Calculated properties

formula	symmetry	functional	C33 [GPa]	C44 [GPa]	C66 [GPa]
Cr2GeC MAX phase	P63/mmc	revTPSS	359	124	81.4